First-principles data

the reaction AlClI(g) + e⁻ → AlI⁻(g) + Cl(g) was studied in CCSD(T)//ωB97X-D3(BJ) (remark: not checked against measurements), where its thermochemical threshold at 0 K equals 2.55 eV.

the electron-induced dipolar dissociation of gaseous SnHCl3 into H⁻ and SnCl3⁺ was studied in r2SCAN-D4//ωB97X-D3(BJ) (remark: not checked against measurements), where its thermochemical threshold at 0 K equals 10.88 eV.

Within CCSD(T)//ωB97X-D3(BJ), the gas-phase ion-pair formation e⁻ + GaMe(OEt) → Ga(OEt)⁺ + CH3⁻ + e⁻ (remark: not checked against measurements) is found to have a thermochemical threshold at 0 K of 9.85 eV.

Within CCSD(T)//ωB97X-D3(BJ), dissociative electron attachment to gas-phase GeS producing Ge⁻ and S (remark: not checked against measurements) is found to have a thermochemical threshold at 0 K of 4.31 eV.

the gas-phase dissociative electron attachment e⁻ + Ta(NtBu)(NMe2)3 → Ta(NtBu)(NMe2)2⁻ + NMe2 was studied in ωB97M-V//ωB97X-D3(BJ) (remark: not checked against measurements), where its thermochemical threshold at 0 K equals 3.47 eV.

the gas-phase dissociative electron attachment e⁻ + HfCl4(OMe2) → HfCl4⁻ + Me2O was studied in PBE0-D3(BJ)//ωB97X-D3(BJ) (remark: not checked against measurements), where its thermochemical threshold at 0 K equals -0.43 eV.

the gas-phase ion-pair formation e⁻ + ZnMe(CH2SiMe3) → ZnMe⁻ + CH2SiMe3⁺ (rearranged) + e⁻ was studied in B2GP-PLYP-D3(BJ)//ωB97X-D3(BJ) (remark: not checked against measurements), where its thermochemical threshold at 0 K equals 8.86 eV.

Within r2SCAN-D4//ωB97X-D3(BJ), the gas-phase dissociative ionization e⁻ + ScEtCl2 → ScCl2⁺ + C2H5 + 2 e⁻ (remark: not checked against measurements) is found to have a thermochemical threshold at 0 K of 9.75 eV.

the gas-phase dissociative ionization e⁻ + SnCl4(PMe3) → SnCl3(PMe3)⁺ + Cl + 2 e⁻ was studied in ωB97M-V//ωB97X-D3(BJ) (remark: not checked against measurements), where its thermochemical threshold at 0 K equals 9.64 eV.

Within PBE0-D3(BJ)//ωB97X-D3(BJ), the gas-phase dissociative electron attachment e⁻ + BMe2(NHtBu) → BMe(NHtBu)⁻ + CH3 (remark: not checked against measurements) is found to have a thermochemical threshold at 0 K of 4.23 eV.

the gas-phase dissociative ionization e⁻ + Al(tBu) → Al⁺ + tBu + 2 e⁻ was studied in PBE0-D3(BJ)//ωB97X-D3(BJ) (remark: not checked against measurements), where its thermochemical threshold at 0 K equals 8.38 eV.

the gas-phase dissociative electron attachment e⁻ + AlH2(iBu) → AlH(iBu) + H⁻ was studied in PBE0-D3(BJ)//ωB97X-D3(BJ) (remark: not checked against measurements), where its thermochemical threshold at 0 K equals 2.78 eV.

Within CCSD(T)//ωB97X-D3(BJ), the gas-phase dissociative electron attachment e⁻ + WO2F → WO2 + F⁻ (remark: not checked against measurements; some of this molecule's thresholds have a large triples correction) is found to have a thermochemical threshold at 0 K of 2.81 eV.

the reaction FeO(OH)2(g) + e⁻ → Fe(OH)2⁻(g) + O(g) was studied in CCSD(T)//ωB97X-D3(BJ) (remark: not checked against measurements; some of this molecule's thresholds have a large triples correction; spin-contaminated), where its thermochemical threshold at 0 K equals 2.01 eV.

the gas-phase dissociative electron attachment e⁻ + TiCl3(NHtBu) → TiCl2(NHtBu)⁻ + Cl was studied in B2GP-PLYP-D3(BJ)//ωB97X-D3(BJ) (remark: not checked against measurements), where its thermochemical threshold at 0 K equals 3.15 eV.

the reaction GeH2I(g) + e⁻ → GeHI⁻(g) + H(g) was studied in CCSD(T)//ωB97X-D3(BJ) (remark: not checked against measurements), where its thermochemical threshold at 0 K equals 0.40 eV.

the gas-phase dissociative electron attachment e⁻ + BHEt2 → BEt2 + H⁻ was studied in r2SCAN-D4//ωB97X-D3(BJ) (remark: not checked against measurements), where its thermochemical threshold at 0 K equals 3.51 eV.

Within PBE0-D3(BJ)//ωB97X-D3(BJ), dissociative ionization of gaseous RhHCl2 by electron impact to give rearranged RhHCl⁺, neutral Cl and 2 outgoing electrons (remark: not checked against measurements; a ground state's spin is unsure) is found to have a thermochemical threshold at 0 K of 11.06 eV.

the electron-induced heterolysis Bi(NH2)2 → Bi(NH2)⁺ + NH2⁻ in the gas phase was studied in CCSD(T)//ωB97X-D3(BJ) (remark: not checked against measurements), where its thermochemical threshold at 0 K equals 8.51 eV.

the gas-phase dissociative electron attachment e⁻ + Ga(OAc) → Ga⁻ + OAc was studied in ωB97M-V//ωB97X-D3(BJ) (remark: not checked against measurements; an atom's spin-orbit lowering may be too small), where its thermochemical threshold at 0 K equals 4.58 eV.

Within CCSD(T)//ωB97X-D3(BJ), the TiClBr⁺ + Cl + 2e⁻ channel in electron ionization of gaseous TiCl2Br (remark: not checked against measurements) is found to have a thermochemical threshold at 0 K of 12.58 eV.

Within r2SCAN-D4//ωB97X-D3(BJ), the SiFBrI⁺ + Cl + 2e⁻ channel in electron ionization of gaseous SiFClBrI (remark: not checked against measurements) is found to have a thermochemical threshold at 0 K of 12.32 eV.

Within r2SCAN-D4//ωB97X-D3(BJ), gas-phase negative ion formation via e⁻ + TaO(OH)3 → Ta(OH)3 + O⁻ (remark: not checked against measurements) is found to have a thermochemical threshold at 0 K of 6.88 eV.

Within CCSD(T)//ωB97X-D3(BJ), gas-phase negative ion formation via e⁻ + Ni(O)H → NiO + H⁻ (remark: not checked against measurements; a ground state's spin is unsure) is found to have a thermochemical threshold at 0 K of 1.08 eV.

Within ωB97M-V//ωB97X-D3(BJ), the gas-phase dissociative ionization e⁻ + ZnEtF → ZnEt + F⁺ + 2 e⁻ (remark: not checked against measurements) is found to have a thermochemical threshold at 0 K of 22.91 eV.

Within r2SCAN-D4//ωB97X-D3(BJ), the gas-phase ion-pair formation e⁻ + Zr(NEtMe)2 → Zr(NEtMe)⁻ + NEtMe⁺ (rearranged) + e⁻ (remark: not checked against measurements; a ground state's spin is unsure) is found to have a thermochemical threshold at 0 K of 8.60 eV.

Within PBE0-D3(BJ)//ωB97X-D3(BJ), the gas-phase ion-pair formation e⁻ + SnMe2I2 → SnMeI2⁻ + CH3⁺ + e⁻ (remark: not checked against measurements) is found to have a thermochemical threshold at 0 K of 9.55 eV.

Within r2SCAN-D4//ωB97X-D3(BJ), InCl2⁻ formation through loss of neutral NH2 in DEA to gaseous InCl2(NH2) (remark: not checked against measurements) is found to have a thermochemical threshold at 0 K of -0.51 eV.

the gas-phase dissociative electron attachment e⁻ + FeCp2 → FeCp⁻ + Cp was studied in r2SCAN-D4//ωB97X-D3(BJ) (remark: not checked against measurements), where its thermochemical threshold at 0 K equals 3.75 eV.

the gas-phase dissociative electron attachment e⁻ + CF3COMe → CF3C(O)CH2⁻ + H (parent molecule: 1,1,1-trifluoroacetone) was studied in r2SCAN-D4//ωB97X-D3(BJ) (remark: not checked against measurements), where its thermochemical threshold at 0 K equals 1.39 eV.

Within B2GP-PLYP-D3(BJ)//ωB97X-D3(BJ), the gas-phase dissociative electron attachment e⁻ + BEt2Cl → BEtCl + C2H5⁻ (remark: not checked against measurements) is found to have a thermochemical threshold at 0 K of 4.57 eV.

Within ωB97M-V//ωB97X-D3(BJ), the gas-phase dissociative ionization e⁻ + C6F14 → CF3CFCF2CF2CF2CF3 + F⁺ + 2 e⁻ (parent molecule: perfluorohexane) is found to have a thermochemical threshold at 0 K of 22.34 eV.